{"compound": "monoclinic silver chromite", "space_group": "C2/m", "system": "(010) in-plane biaxial strain of +1.5%", "method": "LDA", "highest spin moment of any atom [μ_B]": 2.383}
{"compound": "tetragonal rubidium tetrafluoroferrate(III)", "space_group": "P4/mmm", "method": "PBEsol", "highest spin moment of any atom [μ_B]": 3.755}